First-principles data

Q: What does r²SCAN give for the (001) surface of Rh3Ga5 (P-1) (ending in Ga over Rh)?
A: The E_vac − E_F is 4.4 eV.

Q: What does r²SCAN give for the (001) surface of La3Mn4Sn4 (Immm) (ending in LaSn2 over La)?
A: The E_vac − E_F is 4.0 eV.

Q: What does r²SCAN give for the (101) face of Cu2ScSi2 (I4/mmm, #139) (terminated by half a layer of Sc, with Cu beneath)?
A: The E_vac − E_F is 3.5 eV.

Q: What does r²SCAN give for the (10-2) surface of Sc6InS3 (P21/m) (ending in S over Sc)?
A: The E_vac − E_F is 3.8 eV.

Task: estimate the r²SCAN result for the (010) surface of Ti2Ge3Si (Pmma) (ending in half a plane of TiGeSi over TiGe2).
Answer: E_vac − E_F 4.0 eV

Q: What does r²SCAN give for the (10-10) face of BLaPt2 (P6222, #180) (Pt-terminated, with La2B2 beneath)?
A: The E_vac − E_F is 3.0 eV.

Task: estimate the r²SCAN result for the (100) face of GeNi2Zn3 (Fd-3m, #227) (terminated by 4 Zn, with Zn beneath).
Answer: E_vac − E_F 4.2 eV

Q: What does r²SCAN give for the (105) surface of Sc5IrIn4 (P4/mmm) (ending in Sc over Sc3IrIn4)?
A: The E_vac − E_F is 4.0 eV.

Task: estimate the r²SCAN result for the (010) face of AlIr4Sc3 (Pmmm, #47) (Sc2Ir2-terminated, with ScIr2Al beneath).
Answer: E_vac − E_F 4.2 eV

Q: What does r²SCAN give for the (110) surface of TaWB (Cmcm) (ending in Ta over Ta)?
A: The E_vac − E_F is 4.3 eV.

Task: estimate the r²SCAN result for the (010) surface of Mo5Al22 (Fdd2) (ending in Al over Al and Al).
Answer: E_vac − E_F 4.2 eV

Q: What does r²SCAN give for the (100) face of MgAgAs-type ErPtSb (terminated by half a layer of Pt, with ErSb beneath)?
A: The E_vac − E_F is 3.8 eV.